Calculated properties

Ba₂Cu₂PaSe₅ (C2/m, No. 12) by r²SCAN+rVV10 -> E_f -1.58 eV/atom
YSc3S4 (Cmmm) by DFT (r2SCAN) -> E_f -2.13 eV/atom
Pt₂B (Fm3̄m, No. 225) by DFT (r2SCAN) -> E_f -0.23 eV/atom
La₃ScSb₄ (P2/c, No. 13) by r²SCAN+rVV10 -> E_f -1.37 eV/atom
C3H7Br2NO2Pb (P21/c) by r²SCAN+rVV10 -> E_f -0.64 eV/atom
C₁₅H₂₀BrNO₃ (P2₁, No. 4) by r²SCAN+rVV10 -> E_f -0.17 eV/atom
TlHoCoCl6 (P312) by r²SCAN+U+rVV10 -> E_f -1.75 eV/atom
Sc₂Pd₂Al₃ (C2/m, No. 12) by DFT (r2SCAN) -> E_f -0.81 eV/atom